Simulation summary

We ran r²SCAN+rVV10 on K3CrS4 [Fmm2] and found that its density is 2.30 g/cm³, its energy above competing phases is 87 meV/atom, its cohesive energy is 3.47 eV/atom and its states at Fermi level is 0.57 per eV per atom. When Cr3VS4 [P-1] is calculated with DFT (r2SCAN), the largest atomic moment is 3.33 μB, the magnetisation is 0.00 T and the lead of parallel spins over the best other order is -160 meV per magnetic atom. When NaMoF4 [C2/c] is calculated with hybrid DFT (HSE06), the formation energy is -2.63 eV per atom. We ran DFT (r2SCAN) on K3VO4 [P-1] and found that its density is 2.71 g/cm³, its energy above competing phases is -145 meV/atom and its cohesive energy is 4.69 eV/atom.